First-principles data

Compound  Space group  Functional  Result
Li2PdGe  F-43m, no. 216  r²SCAN  root-mean-square Fermi speed ⟨v_F²⟩^(1/2) 9.38 10⁵ m/s; a-axis plasma energy ħω_p 7.47 eV; plasma energy along the b direction 7.47 eV; plasma frequency for light polarized along c 7.47 eV
Zr5CuSn3  P63/mcm, no. 193  r²SCAN  root-mean-square Fermi speed ⟨v_F²⟩^(1/2) 2.62 10⁵ m/s; a-axis plasma energy ħω_p 1.83 eV; plasma energy along the b direction 1.83 eV; plasma frequency for light polarized along c 3.62 eV
Cu2HfIn  Fm-3m, no. 225  r²SCAN  root-mean-square Fermi speed ⟨v_F²⟩^(1/2) 8.12 10⁵ m/s
Zr2CoGa8  P4/mmm, no. 123  r²SCAN  root-mean-square Fermi speed ⟨v_F²⟩^(1/2) 6.54 10⁵ m/s; a-axis plasma energy ħω_p 5.61 eV; plasma energy along the b direction 5.61 eV; plasma frequency for light polarized along c 3.31 eV
Ca3RhC4  C2/m, no. 12  r²SCAN  root-mean-square Fermi speed ⟨v_F²⟩^(1/2) 4.40 10⁵ m/s; a-axis plasma energy ħω_p 2.22 eV; plasma energy along the b direction 2.68 eV; plasma frequency for light polarized along c 2.54 eV
Ca2Ga  C2/m  r²SCAN  root-mean-square Fermi speed ⟨v_F²⟩^(1/2) 3.52 10⁵ m/s; a-axis plasma energy ħω_p 3.13 eV; plasma energy along the b direction 2.33 eV; plasma frequency for light polarized along c 2.30 eV; difference between the largest and smallest ωp from the r²SCAN meta-GGA 0.92 eV
Ti3B4  Immm, no. 71  r²SCAN  root-mean-square Fermi speed ⟨v_F²⟩^(1/2) 4.49 10⁵ m/s; a-axis plasma energy ħω_p 5.16 eV; plasma energy along the b direction 3.43 eV; plasma frequency for light polarized along c 3.19 eV
SrAl2Si2  P-3m1, no. 164  r²SCAN  root-mean-square Fermi speed ⟨v_F²⟩^(1/2) 3.88 10⁵ m/s; a-axis plasma energy ħω_p 1.37 eV; plasma energy along the b direction 1.37 eV; plasma frequency for light polarized along c 0.71 eV
Rh4Zn3Sb  I4/mmm, no. 139  r²SCAN  root-mean-square Fermi speed ⟨v_F²⟩^(1/2) 8.28 10⁵ m/s; a-axis plasma energy ħω_p 4.60 eV; plasma energy along the b direction 4.60 eV; plasma frequency for light polarized along c 4.60 eV
NbMo7  Fm-3m, no. 225  r²SCAN  root-mean-square Fermi speed ⟨v_F²⟩^(1/2) 4.72 10⁵ m/s; a-axis plasma energy ħω_p 6.87 eV; plasma energy along the b direction 6.87 eV; plasma frequency for light polarized along c 6.87 eV
ScGa  Cmcm, no. 63  r²SCAN  root-mean-square Fermi speed ⟨v_F²⟩^(1/2) 3.85 10⁵ m/s; a-axis plasma energy ħω_p 3.65 eV; plasma energy along the b direction 2.92 eV; plasma frequency for light polarized along c 3.90 eV
Au2Cd3In  Pmc21, no. 26  r²SCAN  root-mean-square Fermi speed ⟨v_F²⟩^(1/2) 9.45 10⁵ m/s; a-axis plasma energy ħω_p 6.05 eV; plasma energy along the b direction 4.92 eV; plasma frequency for light polarized along c 5.36 eV
Pt5Ge  C2/m, no. 12  r²SCAN  root-mean-square Fermi speed ⟨v_F²⟩^(1/2) 4.35 10⁵ m/s; a-axis plasma energy ħω_p 5.73 eV; plasma energy along the b direction 4.54 eV; plasma frequency for light polarized along c 3.52 eV
Ni4GaGe3  Pmc21, no. 26  r²SCAN  root-mean-square Fermi speed ⟨v_F²⟩^(1/2) 4.93 10⁵ m/s; a-axis plasma energy ħω_p 6.01 eV; plasma energy along the b direction 2.85 eV; plasma frequency for light polarized along c 3.91 eV
Mg2HfZr2  I4/mmm, no. 139  r²SCAN  root-mean-square Fermi speed ⟨v_F²⟩^(1/2) 4.39 10⁵ m/s; a-axis plasma energy ħω_p 4.25 eV; plasma energy along the b direction 4.25 eV; plasma frequency for light polarized along c 2.94 eV
Y2Mg3  I4/mmm  r²SCAN  root-mean-square Fermi speed ⟨v_F²⟩^(1/2) 5.66 10⁵ m/s; a-axis plasma energy ħω_p 3.95 eV; plasma energy along the b direction 3.95 eV; plasma frequency for light polarized along c 2.90 eV
Mg2Ir2Ge  C2/c, no. 15  r²SCAN  root-mean-square Fermi speed ⟨v_F²⟩^(1/2) 3.64 10⁵ m/s; a-axis plasma energy ħω_p 1.50 eV; plasma energy along the b direction 1.47 eV; plasma frequency for light polarized along c 2.06 eV
Rh4SnSb12  Im-3, no. 204  r²SCAN  root-mean-square Fermi speed ⟨v_F²⟩^(1/2) 4.99 10⁵ m/s; a-axis plasma energy ħω_p 2.86 eV; plasma energy along the b direction 2.86 eV; plasma frequency for light polarized along c 2.86 eV
Pd5ZnSe  P4/mmm  r²SCAN  root-mean-square Fermi speed ⟨v_F²⟩^(1/2) 4.59 10⁵ m/s; a-axis plasma energy ħω_p 2.59 eV; plasma energy along the b direction 2.59 eV; plasma frequency for light polarized along c 3.60 eV
YIr3  R-3m, no. 166  r²SCAN  root-mean-square Fermi speed ⟨v_F²⟩^(1/2) 2.65 10⁵ m/s; a-axis plasma energy ħω_p 2.96 eV; plasma energy along the b direction 2.96 eV; plasma frequency for light polarized along c 3.35 eV
Sc4HfN5  Immm  r²SCAN  root-mean-square Fermi speed ⟨v_F²⟩^(1/2) 7.93 10⁵ m/s; a-axis plasma energy ħω_p 4.50 eV; plasma energy along the b direction 4.72 eV; plasma frequency for light polarized along c 4.02 eV
Y4GaN3  P63/mmc, no. 194  r²SCAN  root-mean-square Fermi speed ⟨v_F²⟩^(1/2) 5.92 10⁵ m/s; a-axis plasma energy ħω_p 4.20 eV; plasma energy along the b direction 4.20 eV; plasma frequency for light polarized along c 0.97 eV
ZrVSi  P4/nmm, no. 129  r²SCAN  root-mean-square Fermi speed ⟨v_F²⟩^(1/2) 4.01 10⁵ m/s; a-axis plasma energy ħω_p 3.77 eV; plasma energy along the b direction 3.77 eV; plasma frequency for light polarized along c 2.30 eV
Pt2AgCd4  R-3m, no. 166  r²SCAN  root-mean-square Fermi speed ⟨v_F²⟩^(1/2) 9.64 10⁵ m/s; a-axis plasma energy ħω_p 6.64 eV; plasma energy along the b direction 6.64 eV; plasma frequency for light polarized along c 6.13 eV